Simulation summary

At the N12 level, the ScInZnSe3(010) surface [P21/m] (slab thickness = 7.7 Å) shows a valence band maximum below the vacuum level of 4.7 eV. At the rVV10 level, an ultrathin sheet of HBiSe2O6 [Cmc21] (3 layers thick) (remark: doubtful) shows a valence band maximum below the vacuum level of 4.9 eV. According to DFT (PBEsol), the InScO3(11-20) surface [R3m] (slab thickness = 3.4 Å) has a valence band maximum below the vacuum level of 5.7 eV. According to r2SCAN+D3(BJ), an ultrathin sheet of diarsenic triselenide [C2/m] (layer number N = 1) has a valence band maximum below the vacuum level of 5.2 eV. At the HISS level, the CmCl3(0001) surface [P63/m] (slab thickness = 6.2 Å) shows a valence band maximum below the vacuum level of 8.1 eV. According to DFT (PBEsol), the calcium metagermanate perovskite(001) surface [Pnma] (slab thickness = 10.5 Å) has a valence band maximum below the vacuum level of 6.2 eV. At the hybrid DFT (HSE06) level, the Rb2HOBr(010) surface [P21/m] (slab thickness = 8.8 Å) shows a valence band maximum below the vacuum level of 5.8 eV. Experimentally, ZnTe (F-43m) has an ionisation energy of 5.79 eV. According to DFT (PBEsol), the zinc telluride(11-20) surface [P6422] (slab thickness = 9.2 Å) has a valence band maximum below the vacuum level of 4.7 eV. According to HSE06+D3(BJ), an ultrathin sheet of Hf2ZrSn2S10 [Cm] (layer number N = 1) has a valence band maximum below the vacuum level of 7.3 eV. Measurements on CdF2 (Fm-3m) find an ionisation energy of 11.7 eV (photoemission threshold, Ar-sputtered and annealed surface, UPS). At the r2SCAN+SOC level, the cadmium difluoride(110) surface [P42/mnm] (slab thickness = 14.5 Å) shows a valence band maximum below the vacuum level of 8.4 eV. According to GAM, a neutral Ga vacancy in a sheet of GaAlSe3 (30-atom cell) (remark: doubtful) has a valence band maximum below the vacuum level of 5.3 eV. At the r2SCAN+D3(BJ) level, an ultrathin sheet of Ti2Pt3Se10 [C2/m] (layer number N = 1) shows a valence band maximum below the vacuum level of 5.4 eV. At the hybrid DFT (HSE06) level, the (100) surface of NaFeF3 [Pnma] (8.5 Å film) shows a valence band maximum below the vacuum level of 5.3 eV. At the N12-SX level, the (100) surface of K4AgCl5 [I4] (19.1 Å film) shows a valence band maximum below the vacuum level of 5.9 eV. According to DFT (PBEsol), the (100) surface of Sn2SiGe3 [I-4m2] (4.2 Å film, hydrogen-capped) has a valence band maximum below the vacuum level of 4.7 eV. At the DFT (r2SCAN) level, the AcZnAsO(100) surface [P4/nmm] (slab thickness = 4.1 Å) shows a valence band maximum below the vacuum level of 4.3 eV. At the PBEsol+D3(BJ) level, the (100) surface of MgZn3O4 [I4/mmm] (10.6 Å film) shows a valence band maximum below the vacuum level of 4.9 eV. At the PBEsol+D3 level, the wurtzite lithium bromide(10-10) surface (slab thickness = 10.7 Å) shows a valence band maximum below the vacuum level of 7.0 eV. According to HISS, the (11-20) surface of Mg2CdZnTe4 [R3m] (9.0 Å film) has a valence band maximum below the vacuum level of 6.3 eV. According to hybrid DFT (HSE06), the Rh2WO6(001) surface [P42/mnm] (slab thickness = 13.5 Å) (remark: doubtful: this k-mesh is coarse for a metal) has a valence band maximum below the vacuum level of 4.4 eV. At the DFT (PBEsol) level, the (110) surface of CaYIr [F-43m] (7.1 Å film) shows a valence band maximum below the vacuum level of 3.2 eV. At the r2SCAN+D3(BJ) level, the BaIrSbO6(11-20) surface [P312] (slab thickness = 5.3 Å) shows a valence band maximum below the vacuum level of 5.6 eV. According to HSE03, the (010) surface of InGa3N2As2 [Cm] (3.6 Å film) has a valence band maximum below the vacuum level of 5.7 eV. At the r2SCAN-L level, Pb_Sn in a sheet of SnPt2Se6 (1 in every 4 substituted) shows a valence band maximum below the vacuum level of 5.9 eV.